According to r2SCAN, tetragonal AuPdSr2N [P4/mmm] has a modulus of rigidity (G) of 31.8 GPa, an elastic modulus (E) of 82.4 GPa, a negative ratio of transverse to axial strain of 0.30, a calculated density of 7.38 g/cm^3, a modulus of hydrostatic compression of 65.1 GPa and a universal elastic anisotropy index of 0.61. According to r2SCAN, hexagonal Al2AuHf6 [P-62m] has a modulus of rigidity (G) of 70.4 GPa, an elastic modulus (E) of 179 GPa, a negative ratio of transverse to axial strain of 0.27, a calculated density of 12 g/cm^3, a modulus of hydrostatic compression of 128 GPa and a universal elastic anisotropy index of 0.12. At the r²SCAN+rVV10 level, orthorhombic Zn4CdTe4S [Imm2] shows a modulus of rigidity (G) of 23.6 GPa, an elastic modulus (E) of 61.7 GPa, a negative ratio of transverse to axial strain of 0.31, a calculated density of 5.56 g/cm^3, a modulus of hydrostatic compression of 54.2 GPa and a universal elastic anisotropy index of 0.78. According to r²SCAN+U, cubic Cs3CoN6O12 [Fm-3] has a modulus of rigidity (G) of 10.6 GPa, an elastic modulus (E) of 27.0 GPa, a negative ratio of transverse to axial strain of 0.28, a calculated density of 3.45 g/cm^3, a modulus of hydrostatic compression of 20.4 GPa and a universal elastic anisotropy index of 0.90. At the r2SCAN level, tetragonal Zn3Pd [I4/mmm] shows a modulus of rigidity (G) of 39.0 GPa, an elastic modulus (E) of 106 GPa, a negative ratio of transverse to axial strain of 0.37, a calculated density of 9.07 g/cm^3, a modulus of hydrostatic compression of 132 GPa and a universal elastic anisotropy index of 3.0. At the r2SCAN level, orthorhombic Rh3Ni3Cr2 [Pmmm] shows a modulus of rigidity (G) of 120 GPa, an elastic modulus (E) of 300 GPa, a negative ratio of transverse to axial strain of 0.25, a calculated density of 9.83 g/cm^3, a modulus of hydrostatic compression of 202 GPa and a universal elastic anisotropy index of 0.50. At the r²SCAN+rVV10 level, monoclinic Ba6S5F [C2/m] shows a modulus of rigidity (G) of 24.2 GPa, an elastic modulus (E) of 61.4 GPa, a negative ratio of transverse to axial strain of 0.27, a calculated density of 4.51 g/cm^3, a modulus of hydrostatic compression of 43.8 GPa and a universal elastic anisotropy index of 0.98. According to r2SCAN, orthorhombic Zn9Ag2Ca3 [Immm] has a modulus of rigidity (G) of 32.3 GPa, an elastic modulus (E) of 83.1 GPa, a negative ratio of transverse to axial strain of 0.29, a calculated density of 5.92 g/cm^3, a modulus of hydrostatic compression of 64.7 GPa and a universal elastic anisotropy index of 0.24. According to r2SCAN, green phase CuLu2BaO5 has a modulus of rigidity (G) of 76.1 GPa, an elastic modulus (E) of 193 GPa, a negative ratio of transverse to axial strain of 0.27, a calculated density of 8.87 g/cm^3, a modulus of hydrostatic compression of 139 GPa and a universal elastic anisotropy index of 0.45. At the r2SCAN level, orthorhombic Pd4Ca3Sb4 [Immm] shows a modulus of rigidity (G) of 38.3 GPa, an elastic modulus (E) of 99.6 GPa, a negative ratio of transverse to axial strain of 0.30, a calculated density of 7.04 g/cm^3, a modulus of hydrostatic compression of 83.3 GPa and a universal elastic anisotropy index of 0.17. At the r2SCAN level, hexagonal InZnLa [P63/mmc] shows a modulus of rigidity (G) of 42.4 GPa, an elastic modulus (E) of 103 GPa, a negative ratio of transverse to axial strain of 0.21, a calculated density of 6.78 g/cm^3, a modulus of hydrostatic compression of 56.4 GPa and a universal elastic anisotropy index of 0.68. According to r²SCAN+U, Ba4MnSb3O12 [Im-3m] has a modulus of rigidity (G) of 81.6 GPa, an elastic modulus (E) of 204 GPa, a negative ratio of transverse to axial strain of 0.25, a calculated density of 6.73 g/cm^3, a modulus of hydrostatic compression of 138 GPa and a universal elastic anisotropy index of 0.03. According to r2SCAN, Y4CON2 [I4/mmm] has a modulus of rigidity (G) of 119 GPa, an elastic modulus (E) of 284 GPa, a negative ratio of transverse to axial strain of 0.19, a calculated density of 5.72 g/cm^3, a modulus of hydrostatic compression of 155 GPa and a universal elastic anisotropy index of 0.00. According to r2SCAN, rhombohedral Zn9Zr2Y [R-3m] has a modulus of rigidity (G) of 59.1 GPa, an elastic modulus (E) of 149 GPa, a negative ratio of transverse to axial strain of 0.26, a calculated density of 7.21 g/cm^3, a modulus of hydrostatic compression of 103 GPa and a universal elastic anisotropy index of 0.05. At the r2SCAN level, CaCu5-type LaCu5 [P6/mmm] shows a modulus of rigidity (G) of 30.8 GPa, an elastic modulus (E) of 84.3 GPa, a negative ratio of transverse to axial strain of 0.37, a calculated density of 8.13 g/cm^3, a modulus of hydrostatic compression of 108 GPa and a universal elastic anisotropy index of 0.01. At the r2SCAN level, rhombohedral Mo6Nb [R-3m] shows a modulus of rigidity (G) of 116 GPa, an elastic modulus (E) of 303 GPa, a negative ratio of transverse to axial strain of 0.30, a calculated density of 9.96 g/cm^3, a modulus of hydrostatic compression of 258 GPa and a universal elastic anisotropy index of 0.34.